We ran rVV10 on a phosphorus substitutional on tellurium (site 2 of 2) in Pt2SSe2Te (No. 6) (1 in 4) and found that its substitution energy is 0.21 eV. We ran DFT (PBEsol) on a calcium substitutional on barium in barium lanthanum zinc oxide (BaLa2ZnO5) (No. 140) (1 in 4) and found that its substitution energy is 0.67 eV. When a lithium substitutional on copper in barium copper silicide (BaCu2Si) (No. 166) (1 in 16) is calculated with vdW-DF-C09 (remark: doubtful: it includes the strain energy of another functional's geometry), the substitution energy is -0.01 eV. When a sodium substitutional on zirconium (site 1 of 2) in hafnium zirconium niobium nitride (Hf2Zr2NbN5) (No. 5) (1 in 6) is calculated with r2SCAN meta-GGA, the substitution energy is 1.37 eV.